Simulation summary

interstitial hydrogen in amorphous indium magnesium oxide (In:Mg = 5:1), N = 145 atoms, sample 4
functional: r2SCAN
remark: a learned potential made the glass; not checked against measurements
mean ΔE over all O sites (reference: most stable form found), charge +1: 0.58 eV
SD of the energy over all O sites, q = +1: 0.30 eV